{"formula": "Sc6Sn2Si", "sg": "P-62m", "xc": "r2SCAN meta-GGA", "average Bader volume of Sc [Å^3]": 14.2, "average Bader volume of Sn [Å^3]": 41.3, "average Bader volume of Si [Å^3]": 36.0}